Within r2SCAN+rVV10, orthorhombic Ba3Ag3InTe6 [Cmc21, No. 36] is found to have an electron mass (along a) of 0.14 m_e, an electron mass (along b) of 0.39 m_e and an electron mass (along c) of 0.47 m_e.